DFT results

With HSE12s, we obtain for cubic Mg₂Si a theoretical smallest direct gap of 2.545 eV. When Mg2Si (Fm-3m) is measured, the smallest direct gap is 2.17 eV.

Calculations on the (001) surface of Fe₄PdNi₇ (#2) (18.4 Å slab) with HSE06 yield a density of states within about 0.2 eV of the Fermi energy of 0.265 states/eV per atom, a spin polarization near the Fermi level of -16.00 % and a highest spin magnetic moment among all atomic sites of 3.499 μ_B.

With HSE06, we obtain for a neutral Sc monovacancy in Sc₄TiAs₅ (#87) (40-atom supercell, referenced to the pure elements) (remark: doubtful: it includes the strain energy of another functional's geometry) a formation energy of 4.2 eV.

Calculations on Ga₆Al₂P₄SbAs₃ (#8) with r2SCAN yield a hole effective mass mh* harmonically averaged over directions of 0.217 m0 and an energy relative to the composition-weighted average of Ga₃AlP₂Sb₂ and Ga₃AlP₂As₂ in their Pm forms of 12.64 meV/atom.

With HSE06, we obtain for YMoN₃ (#11) a volume of 15 Å³/atom.

With LDA, we obtain for Ti₂W (#139) a density of states within about 0.2 eV of the Fermi energy of 1.723 states/eV per atom and a Fermi velocity averaged over the Fermi surface of 2.633 10⁵ m/s.

Calculations on a Ge atom occupying a P lattice site in ADP (H₆PNO₄) (#122) (1 out of 4) with mBEEF (remark: doubtful: the cell's symmetry or starting geometry may have kept it from a lower structure) yield a highest spin magnetic moment among all atomic sites of 0.218 μ_B.

With PBEsol+SOC, we obtain for a Rh atom occupying a Zr lattice site in K2NiF4-type Ba₂ZrO₄ (1 out of 5) a net μ_spin per cell of 0.954 μ_B, a highest spin magnetic moment among all atomic sites of 0.534 μ_B and a maximum absolute local orbital moment of 0.472 μ_B.

Calculations on a Bi atom occupying a Mg lattice site in MgCdZn₂O₄ (#111) (1 out of 4) with HSE06 yield a substitution energy of 5.3 eV.

With r2SCAN+SOC, we obtain for a neutral W monovacancy (site 1 of 7) in Ta₄NbW₁₁ (#115) (supercell of 32 atoms) a density of states within about 0.4 eV of the Fermi energy of 0.555 states/eV per atom.

Calculations on Mn substituting for Li in LiNbO2 (P63/mmc) (12.5% Mn) with PBEsol+DMFT yield a long-time d-shell moment in the paramagnet (maximum over sites) of 4.789 μ_B and a max. instantaneous d moment of 4.811 μ_B.

Calculations on InAl₂As₃ (#9) with PBEsol yield a softest optical mode frequency at q = 0 (negative if unstable) of 51.90 cm-1.

With PBEsol, we obtain for ZnAl₃ (#12) a volume of 16 Å³/atom.

With MACE-MPA-0 (machine-learned potential), we obtain for Ti₆C₂N (#136) a formation enthalpy of -0.9 eV per atom.

With PET-OMat-S (machine-learned potential), we obtain for the (10-11) surface of fcc Au (12.1 Å slab) a surface energy γ of 0.6 J m-2. In the lab, Au (Fm-3m) shows a mean surface energy of 1.4 J/m² (solid-vapor).

Calculations on Y₃In₃Se₂S₄ (#1) with PBEsol yield a hole effective mass mh* harmonically averaged over directions of 0.296 m0, a max. Γ phonon freq. (computed cell) of 253.5 cm-1 and an energy relative to the composition-weighted average of YInSe₂ and YInS₂ in their R3m forms of 1.934 meV/atom.

With SCAN+rVV10, we obtain for the (100) surface of ZnSe (#59) (8.0 Å slab) (remark: doubtful: it includes the strain energy of another functional's geometry) a surface energy γ of 0.5 J m-2. In experiments on ZnSe (F-43m), the surface energy is 0.6 J/m² ((110) face, fracture energy, fracture experiments).

With Stillinger-Weber (force field), we obtain for HgZn₃S₃Se (#160) a volume of 22 Å³/atom.

With r2SCAN+SOC, we obtain for Sr2Ga3 (Cmcm) a density of states within about 0.4 eV of the Fermi energy of 0.520 states/eV per atom.

With HSE06, we obtain for the (100) surface of AgNiO₂ (#12) (15.6 Å slab) a net magnetic moment μ of 0.2 μB per atom.

Calculations on the (100) surface of TiMo₈ (#139) (9.4 Å slab) with PBEsol yield a surface energy γ of 3.8 J m-2.

With PBEsol+DMFT, we obtain for an As atom occupying a Ge lattice site in Mn₂Ge (#194) (dopant: As, 8.33%) a long-time d-shell moment in the paramagnet (maximum over sites) of 2.647 μ_B and a max. instantaneous d moment of 3.020 μ_B.

Calculations on the (110) surface of NbV2Mo (P4/mmm) (8.7 Å film) with r2SCAN+SOC yield a density of states within about 0.2 eV of the Fermi energy of 1.125 states/eV per atom.

With HSE06, we obtain for Pb₃CdSn₂Se₆ (#1) a theoretical largest spacing between adjacent energy levels near the Fermi level of 0.763 eV and a theoretical energy of the lowest unoccupied state relative to the highest occupied state of 0.763 eV.

With PBEsol, we obtain for a neutral P-on-Ir antisite in IrPTe (#198) (24-atom supercell, referenced to the pure elements) a formation energy of 3.1 eV.

Calculations on a Tl atom occupying a Sn lattice site in La₅Sn₂O₁₂ (#12) (1 out of 4) with r2SCAN yield a substitution energy of 5.3 eV.

With r2SCAN, we obtain for a Si atom occupying a Ge lattice site (4-fold site) in Y₂Ru₃Ge₅ (#15) (1 out of 20) an a-axis lattice constant of 13.65 Å, a cell parameter along the b axis of 9.827 Å, a unit-cell parameter c of 5.740 Å, an average of the 4 shortest interatomic distances from the doping site of 2.429 Å and a ΔV/V (per-atom volumes) of -0.379 %.

Calculations on a Mo atom occupying a Sb lattice site (site 4 of 4) in Sb₄Te₃ (#12) (1 out of 24) with rVV10 yield a substitution energy of 1.0 eV.

With HISS, we obtain for the (11-20) surface of BaV₂F₆ (#162) (8.3 Å slab) (remark: not the ground state) a net magnetic moment μ of 0.7 μB per atom.

Calculations on the (001) surface of Hf4TiN5 (I4/m) (6.7 Å film) with r2SCAN+SOC yield an E_vac − EF of 2.2 eV.

Calculations on HfZr2TiS2O6 (C2) with SevenNet-l3i5 (machine-learned potential) (remark: doubtful: the cell and its end members may not have kept one structure) yield an energy relative to the composition-weighted average of HfZr₂TiO₈ and HfZr₂TiS₈ in their C222 forms of 191.2 meV/atom.

Calculations on Sr₃TiAl₂O₉ (#164) with WC (remark: doubtful: the average over energy may be far from the value at the Fermi level itself, and can even change the other way) yield a density of states within about 0.4 eV of the Fermi energy of 0.545 states/eV per atom.